According to HSE06, ThVB₄ (space group Cmmm) has a calculated band gap Eg of 0.00 eV.
At the r²SCAN+rVV10 level, YAuSe2 (space group C2/m) shows a calculated band gap Eg of 1.75 eV.
At the HSE06 level, TlSbF₆ (thallium hexafluoroantimonate) (space group R-3) shows a calculated band gap Eg of 5.69 eV.
At the HSE06 level, Rb₂BeTe₂ (space group Ibam) shows a calculated band gap Eg of 3.18 eV.
At the r²SCAN level, Fe₃Rh (space group Fm-3m) shows a calculated band gap Eg of 0.00 eV.
At the HSE06 level, CsTl₄BrF₄ (space group Cmmm) shows a calculated band gap Eg of 3.63 eV.
At the r²SCAN level, CsClF₂ (space group Ibam) shows a calculated band gap Eg of 4.02 eV.
At the HSE06 level, KNaCl2 (space group I41/amd) shows a calculated band gap Eg of 6.45 eV.